Simulation summary

[r2SCAN+rVV10] hexagonal CsHf3SnSb4 in P6/mmm: atomic volume = 30.3 Å³/atom
[DFT (PBEsol)] orthorhombic LaNiGa2 in Cmmm: formation energy = -0.64 eV/atom
[DFT (r2SCAN)] orthorhombic Mn3GaAl5Ge in Cmcm (remark: the magnetic order is undecided): largest local moment = 3.34 Bohr magnetons, volume magnetization μ_0M = 0.20 T, absolute value of the spin polarization at E_F = 11 %, energy advantage of parallel spin alignment over the best alternative arrangement = -1 meV per magnetic atom
[PBEsol] HfO2: monoclinic HfO2 with 1 Ag, 1 C, 1 O and 1 H added, in charge state +2, structure e66b34: energy change from the start = 1.26 eV